Simulation summary

[r²SCAN+U+rVV10] Tl2CrCl3F [Cmmm]: formation energy = -1.55 eV per atom
[r²SCAN+rVV10] CsTiSe2 [C2/c]: distance to the next valence band of its spin = 0.00 eV
[r²SCAN] Mg2ScO2(PO4) [C2/c]: formation energy = -3.04 eV per atom
[r²SCAN+U] Cs2Cu3HfF12 [R-3m]: mean Bader charge (Cs) = 0.95 e, mean Bader charge (Cu) = 1.45 e, mean Bader charge (Hf) = 2.89 e, mean Bader charge (F) = -0.76 e
[r²SCAN] Ba2Pt4Ga3Sb [P-4m2]: volume = 21.8 Å³ per atom
[r²SCAN] PbGdCuS3 [Cmcm]: net magnetic moment = 0.00 μB per atom
[r²SCAN+rVV10] K3Tl2AgBr6 [C2/m]: mean Bader basin volume (K) = 21.8 Å³, mean Bader basin volume (Tl) = 32.4 Å³, mean Bader basin volume (Ag) = 22.1 Å³, mean Bader basin volume (Br) = 40.9 Å³
[r²SCAN] Na2PaUO6 [P21/c]: magnetisation = 0.082 T